- Zr2VRu3Si3 in Amm2: SevenNet-0 (machine-learned potential) (remark: without LO-TO splitting) ω_max(Γ) 415 1/cm
- vacancy-ordered double perovskite Cs2PdI6, using the Rb2PdI6 cell parameters: PET-OMat-S (machine-learned potential) bulk modulus 11 GPa
- MgSiSe3, free-standing 2D crystal: r2SCAN+SOC density of electronic states g(E) within roughly 0.2 eV on either side of the Fermi level 0.318 states/eV per atom
- NiS in Fm-3m: DFT-PBE density of electronic states g(E) within roughly 0.2 eV on either side of the Fermi level 0.705 states/eV per atom, average band velocity magnitude at E_F 6.570 10⁵ m/s, E − E(P-3m1) 61.63 meV atom⁻¹
- PdReS4 in Imma: DFT-PBEsol density of electronic states g(E) within roughly 0.4 eV on either side of the Fermi level 0.588 states/eV per atom
- Ba3TaTi2O9 in P4/mmm, no. 123: DFT-PBE a-axis lattice constant 4.067 Å, c-axis lattice parameter 12.30 Å, mass per unit volume 6.797 g cm⁻³, ⟨d_NN⟩ 2.172 Å
- yttrium nitride in P-6m2, no. 187: DFT-PBE relative energy (rocksalt phase = 0) 472.4 meV atom⁻¹
- MnO2 in P42nm, +1% biaxial strain in the (001) plane: DFT-PBE CBM effective mass 1.37 mₑ